At the HSE06 hybrid DFT level, an interstitial Ca atom in Si (in the lowest-lying minimum on its diffusion path) (remark: the same calculation in r2SCAN missed its lab check) shows an isotropic elastic dipole in charge state +2 with the Fermi level at the VBM (positive for lattice expansion) of 14.7 eV.
According to RPBE, a defect pair of a single vacancy and a Ni substitutional in Cu (in the lowest-lying minimum on its diffusion path) (remark: a rival form or path lies close; the same calculation in PBEsol missed its lab check) has a one third of the trace of the isotropic elastic dipole tensor, Tr(P)/3 (positive if the defect expands the lattice) of -4.2 eV.
According to DFT (PBEsol), In on Zr's site in rock-salt ZrN (Fm-3m) (remark: not checked against measurements) has a one third of the trace of the isotropic elastic dipole tensor, Tr(P)/3 (positive if the defect expands the lattice) of 3.3 eV.
According to DFT (PBEsol), a single vacancy in Mo (in the lowest-lying minimum on its diffusion path) (remark: this method missed its lab check) has a one third of the trace of the isotropic elastic dipole tensor, Tr(P)/3 (positive if the defect expands the lattice) of -10.1 eV.